Calculated properties

Formula & Space group & Method & Remark & Near-Fermi-level density of states (DOS, window half-width ≈ 0.4 eV) [states/eV per atom] \\
\hline
MoSn3S6Se2 & Pm, No. 6 & r²SCAN+rVV10 & doubtful: the average over energy may be far from the value at the Fermi level itself, and can even change the other way & 0.229 \\